Simulation summary

| compound | system | theory | remark | result |
|---|---|---|---|---|
| GaN(10-10) (clean surface) | N atom (bonded to 3 H, and to Ga of the surface; donating an H bond to N) of intact adsorbed NH3, adsorbed at an areal density of 1.01/nm² | HSE06 ΔSCF on r2SCAN+rVV10 geometries | its lab check passed, but had no case like this | N 1s binding energy (referenced to the vacuum level of the adsorbate-free surface, calibrated to one measured line) 405.73 eV; N 1s CLS relative to the substrate component 3.95 eV |
| clean β-Si3N4(0001) slab | N atom (bonded to 2 C and Ta; one of 3 alike) of intact adsorbed Ta(NMe2)5, adsorbed at an areal density of 0.67/nm² | PBEsol ΔSCF on r2SCAN+rVV10 geometries | its lab check passed, but had no case like this; the surface is metastable, as it has a lower form; at best metastable, as a reacted form is lower | N 1s binding energy (referenced to the vacuum level of the adsorbate-free surface, calibrated to one measured line) 404.28 eV; N 1s CLS relative to the substrate component 1.46 eV |
| bare AlN(10-10) | surface N atom (bonded to 3 Al, and to W of the adsorbate; 0.1 Å above the adsorbate-free surface's top heavy atom; one of 2 alike) beside reacted W(NtBu)2(NMe2)2 (split into C10H24N3W (on Al and N) and C2H6N (on Al)), coverage 0.59 per nm² | PBEsol ΔSCF on r2SCAN+rVV10 geometries | its lab check passed, but had no case like this; other products may be lower | N 1s binding energy (referenced to the vacuum level of the adsorbate-free surface, calibrated to one measured line) 401.55 eV; N 1s CLS relative to the substrate component 0.20 eV |
| SiO2(101) (α-cristobalite, single SiOH: 4.9 nm⁻²) | N atom (in C8H23N4Ta; bonded to 2 C and Ta) of the adsorbed product of the step O-Ta(NMe2)4* + H → O-Ta(NMe2)3(NMeCH2)* + H2 (earlier: Ta(NMe2)5 binds at O-H and loses NMe2 as HNMe2), adsorbed at an areal density of 0.61/nm² | HSE06 ΔSCF on r2SCAN+rVV10 geometries | its lab check passed, but had no case like this; the product may have lower forms | N 1s binding energy (referenced to the vacuum level of the adsorbate-free surface, calibrated to one measured line) 403.94 eV |
| clean (001) face of TiSi2 in the C54 structure | N atom (in C6H18HfN3; bonded to 2 C and Hf) of reacted HfCp(NMe2)3 (split into C6H18HfN3 (on Si and Ti) and C5H5 (on Ti)), adsorbed at an areal density of 0.64/nm² | PBEsol ΔSCF on r2SCAN+rVV10 geometries | its lab check passed, but had no case like this; the thin slab distorts; the surface is metastable, as it has a lower form; other products may be lower; the hole is probably overscreened in this small cell; a charge-transfer final state, so the main line may lie higher | N 1s core-level binding energy relative to E_F (calibrated against one experimental peak) 398.27 eV |
| hydroxylated (-111) facet of m-HfO2 bearing 2.3 terminal and 2.3 bridging OH groups plus 2.3 adsorbed H2O per nm² | N atom (bonded to 2 C and Hf, and to Hf of the surface) of intact adsorbed Hf(NEtMe)4, adsorbed at an areal density of 0.76/nm² | PBEsol ΔSCF on r2SCAN+rVV10 geometries | its lab check passed, but had no case like this; at best metastable, as a reacted form is lower; a bond of the surface opens | N 1s binding energy (referenced to the vacuum level of the adsorbate-free surface, calibrated to one measured line) 402.85 eV |
| Si0.5Ge0.5(100) with all dimers as OH–Si–Ge–H, alternating in orientation along the row | N atom (bonded to 2 C and Hf, and to Si of the surface) of intact adsorbed Hf(NMe2)4, adsorbed at an areal density of 0.82/nm² | HSE06 ΔSCF on r2SCAN+rVV10 geometries | its lab check passed, but had no case like this; one random arrangement of the alloy; at best metastable, as a reacted form is lower | N 1s binding energy (referenced to the vacuum level of the adsorbate-free surface, calibrated to one measured line) 403.60 eV |
| F/Si(100)-(2×1) (1 ML, one F per dimer atom) | N atom (in C8H24N4Ta; bonded to 2 C and Ta; N-C 1.45 Å, N-Ta 2.00 Å; one of 2 alike) of reacted Ta(NMe2)5 (split into C8H24FN4Ta (with F from the slab, with no bond to the surface) and C2H6N (on Si)), adsorbed at an areal density of 0.85/nm² | HSE06 ΔSCF on r2SCAN+rVV10 geometries | its lab check passed, but had no case like this; other products may be lower | N 1s binding energy (referenced to the vacuum level of the adsorbate-free surface, calibrated to one measured line) 403.74 eV |
| p(2×2)-O/Ir(111) (0.25 ML, fcc hollow) | N atom (in C2H7NSi; bonded to 2 C and Si, and to Ir of the surface) of reacted SiH3(NMe2) (split into C2H7NSi (on Ir and O), H (on Ir) and OH (with O from the slab, with no bond to the surface)), adsorbed at an areal density of 0.98/nm² | PBEsol ΔSCF on r2SCAN+rVV10 geometries | its lab check passed, but had no case like this; other products may be lower | N 1s core-level binding energy relative to E_F (calibrated against one experimental peak) 398.81 eV |
| (010)-oriented monoclinic HfO2 between two (001)-oriented TiN electrodes with O added at an areal density of 7.5 nm⁻² | N atom (bonded to 1 C at 1.42 Å and 4 Ti at 2.16 to 2.22 Å; bonded to the added C; in the electrode's outer plane) at C on O's site (1.0 Å outside the electrode's outer plane) in a stack | LAK ΔSCF on r2SCAN geometries | atoms' shifts narrowly missed their lab check; one small model of the interface; includes a wider rearrangement of the stack; atoms move off their sites | N 1s BE (vs. E_F, calibrated to one measured line) 397.63 eV; N 1s XPS peak shift on the binding-energy scale, measured from the mean position inside the defect-free electrode 0.63 eV |
| NiSi(010) (clean surface, Pnma indexing, b = shortest axis) | N atom (bonded to 2 C and Hf) of intact adsorbed Hf(NEtMe)4, adsorbed at an areal density of 0.44/nm² | PBEsol ΔSCF on r2SCAN+rVV10 geometries | its lab check passed, but had no case like this; the thin slab distorts; the surface is metastable, as it has a lower form; a charge-transfer final state, so the main line may lie higher | N 1s core-level binding energy relative to E_F (calibrated against one experimental peak) 398.75 eV |
| bare Co(0001) | N atom (bonded to 2 C) of intact adsorbed 1,2,4-triazole, coverage 1.19 per nm² | PBEsol ΔSCF on r2SCAN+rVV10 geometries | its lab check passed, but had no case like this; a charge-transfer final state, so the main line may lie higher | N 1s core-level binding energy relative to E_F (calibrated against one experimental peak) 399.10 eV |